formula	space group	functional	V/N [Å³/atom]
CaThBr6	Pmma	r2SCAN+rVV10	29.1